Computed values

DFT-HSE06 predicts that zinc-blende Si0.5Ge0.5 ((110)-plane biaxial strain: +2.4%) has a V/N of 22.2 Å³/atom.
DFT-PBEsol gives ZnIn2PbCl6 (R3) (remark: without LO-TO splitting) a maximum zone-center phonon frequency (no LO-TO splitting) of 271 cm-1.
DFT-r2SCAN predicts that In3AlP3Sb (Pmm2) ((100)-plane biaxial strain: +3%) has a frequency of the lowest Γ-point optical mode (negative values denote imaginary frequencies) of 63.57 cm-1.
BEEF-vdW gives Rb2TeBr4I2 (C2/m) a calculated electronic band gap of 1.86 eV.